r2SCAN gives AlZnPdCa (R3m) an imaginary part of the interband dielectric function at 3 eV of 3.5 and an imaginary part of the interband dielectric function at 5 eV of 5.2.

r2SCAN gives Ga4Ni4Y3 (Immm) an imaginary part of the interband dielectric function at 3 eV of 9.3 and an imaginary part of the interband dielectric function at 5 eV of 5.9.

r2SCAN predicts that Ta2VRh9 (P4/mmm) has an imaginary part of the interband dielectric function at 0.5 eV of 24, an imaginary part of the interband dielectric function at 0.75 eV of 32, an imaginary part of the interband dielectric function at 1 eV of 56, an imaginary part of the interband dielectric function at 1.25 eV of 47, an imaginary part of the interband dielectric function at 1.5 eV of 50 and an imaginary part of the interband dielectric function at 2 eV of 46.

r2SCAN predicts that BaCu3Sb2 (C2/m) has an imaginary part of the interband dielectric function at 0.5 eV of 23, an imaginary part of the interband dielectric function at 0.75 eV of 23, an imaginary part of the interband dielectric function at 1 eV of 17, an imaginary part of the interband dielectric function at 1.25 eV of 12, an imaginary part of the interband dielectric function at 1.5 eV of 14 and an imaginary part of the interband dielectric function at 2 eV of 14.